Simulation summary

MACE-MPA-0 (machine-learned potential) run on SrCu4Sn [F-43m], Ag substituting for Cu, 1 in 16 finished: substitution energy = -0.04 eV
WC run on NbO4V [Pbcn] finished: DOS within ~0.4 eV of EF = 0.335 states/eV per atom, spin polarization near the Fermi level = 79.93 %, maximum site-projected spin moment = 1.629 μ_B
LDA run on As3GaIn4Sb2 [R3m] finished: calculated E_gap = 0.00 eV
HSE06 run on AlAs2Ga4P3 [R3m] finished: calculated largest spacing between adjacent energy levels near the Fermi level = 2.019 eV, calculated electronic gap between occupied and empty levels = 2.019 eV